Calculated properties

- monoclinic HfO2 (P21/c), vacancy of Hf next to interstitial H, charge -1, atom: O with 1 H at 0.97 Å and 2 Hf at 2.07 to 2.14 Å, 1.0 Å from the defect: r2SCAN ground-state Bader charge of O -1.33 e, defect-induced change in the Bader charge on oxygen -0.04 e
- hydroxylated α-Al2O3(0001), with 15.3 bridging OH per nm², surface O atom (bonded to H and Al, and to Al of the adsorbate; donating 2 H bonds to O; 0.2 Å above the adsorbate-free surface's top heavy atom) beside the adsorbed product of the step O-H* + O-AlMe2* → (O)2AlMe* + CH4 (earlier: AlMe3 monomer binds at O-H and loses Me as CH4), coverage 0.73 per nm²: r2SCAN on r2SCAN+rVV10 geometries (remark: the product may have lower forms) ground-state Bader charge of O -1.55 e, Q_Bader of O (final state, incl. core-hole charge) -0.95 e
- OH-terminated m-ZrO2(-111) (4.5 bridging OH nm⁻²), surface O atom (bonded to H, and to Cl of the adsorbate; donating an H bond to O; 1.2 Å above the adsorbate-free surface's top heavy atom) beside reacted Cl2 (split into Cl (on Zr) and ClHO (with OH from the slab, on Zr)), at a coverage of 0.75/nm²: r2SCAN on r2SCAN+rVV10 geometries (remark: other products may be lower) ground-state Bader charge of O -0.90 e
- α-quartz SiO2(0001) surface at a geminal hydroxyl coverage of 9.7 nm⁻², surface O atom (bonded to H and Si, and to Al of the adsorbate; donating an H bond to O; level with the adsorbate-free surface's top heavy atom) beside intact adsorbed AlMe2(OiPr), at a coverage of 0.70/nm²: r2SCAN on r2SCAN+rVV10 geometries ground-state Bader charge of O -1.57 e, Q_Bader of O (final state, incl. core-hole charge) -0.93 e
- pristine GaAs (110) facet, O atom (bonded to H and C; donating an H bond to O) of intact adsorbed acetylacetone (enol), at a coverage of 0.74/nm²: r2SCAN on r2SCAN+rVV10 geometries (remark: less sure, as electrons probably drifted into a level that the hole pulls down) Q_Bader of O (final state, incl. core-hole charge) -0.75 e, increase in the adsorbate's Bader electron population with the core hole (an overestimate of the charge transfer) 0.27
- monoclinic InGaZnO4 (P2/m), Li incorporated on the Zn sublattice (Li_Zn), Ga and Zn ordered in rows, charge -1, atom: O with 2 Ga at 1.87 Å, 1 Li at 2.02 Å and 1 Zn at 2.25 Å, 2.0 Å from the defect: r2SCAN ground-state Bader charge of O -1.32 e, defect-induced change in the Bader charge on oxygen -0.02 e
- hexagonal La2O3 (P-3m1), Sn on La's site, charge -1: r2SCAN Bader effective charge of an individual O atom at a distance of 2.2 Å from the defect center -1.37 e, O Bader charge averaged over 3 atoms located 2.3 Å from the center of the defect -1.37 e, Bader effective charge of an individual O atom at a distance of 3.1 Å from the defect center -1.41 e, O Bader charge averaged over 2 atoms located 3.2 Å from the center of the defect -1.41 e, La Bader charge averaged over 3 atoms located 3.7 Å from the center of the defect 2.08 e, Bader effective charge of an individual O atom at a distance of 3.8 Å from the defect center -1.37 e